Zr4WC5 (R-3m), neutral H interstitial, 30-atom simulation cell by r2SCAN meta-GGA -> greatest distance moved by any host atom 0.197 angstrom
Cd5S4Se (R3m), neutral O interstitial, 30-atom cell by DFT (PBE) -> greatest distance moved by any host atom 0.626 angstrom
CdO (F-43m), neutral H interstitial, 32-atom simulation cell by DFT (PBE) -> greatest distance moved by any host atom 0.602 angstrom
MoSiC2 (R3m), neutral interstitial Mo, 28-atom simulation cell by DFT (PBEsol) -> greatest distance moved by any host atom 1.137 angstrom
Zn2SiO4 phase II, neutral Li interstitial, 28-atom simulation cell by DFT (PBEsol) -> greatest distance moved by any host atom 0.253 angstrom
w-AlN, neutral interstitial Al, 48-atom simulation cell by DFT (PBEsol) -> greatest distance moved by any host atom 0.906 angstrom
NaCrO2 (C2/m), neutral interstitial O, 32-atom simulation cell by DFT (PBEsol) -> greatest distance moved by any host atom 0.558 angstrom
Ba3SSe2 (P-6m2), neutral interstitial Se, 36-atom simulation cell by DFT (PBE) -> greatest distance moved by any host atom 1.317 angstrom